First-principles data

According to GW (G0W0 from HSE06), AgSiSb [R3m] has a computed band gap Eg of 1.12 eV. At the HSE06 level, ZrPdCuSn [F-43m, #216] shows a B0 of 141 GPa. At the PBEsol level, ScBi3As4O16 [P2, #3] shows a direction-averaged hole mass mh (harmonic mean) of 0.894 m_e, a GH of 46.59 GPa, a Young's modulus (Voigt–Reuss–Hill average) of 124.6 GPa, a highest phonon frequency at q = 0 for the cell used in the calculation of 800.2 1/cm, a ΔE_mix vs. Pbcn BiAsO4 and Pbcn ScAsO4 of 14.59 meV atom⁻¹ and a Voigt-Reuss-Hill Poisson ratio ν_VRH of 0.337. According to r2SCAN, Pt3Pd6TlCd2 [C2/m, #12] has an average distance from Cd to its 12 nearest neighbors of 2.838 Å and an average distance from Tl to its 12 nearest neighbors of 2.846 Å. At the r2SCAN level, MgRhCuIn [Pmmm, #47] shows a density of 8.103 g/cm3, an average nearest-neighbour interatomic distance of 2.722 Å, a lattice parameter a of 3.302 Å, a cell length b of 4.329 Å, a unit-cell parameter c of 4.381 Å and an average of the 12 shortest interatomic distances from the In site of 2.848 Å. According to HSEsol, TaRu3Ge2 [P4/mmm] has a near-Fermi-level density of states (DOS, window half-width ≈ 0.2 eV) of 0.371 states/eV per atom. According to r2SCAN+rVV10, Ag2Bi2O2SSe [P4mm] has a formation energy from the elements of -0.77 eV per atom. According to LDA, WMo2S2Se4 [Cm, #8] (remark: doubtful: it includes the strain energy of another functional's geometry) has a formation energy from the elements of -0.80 eV per atom.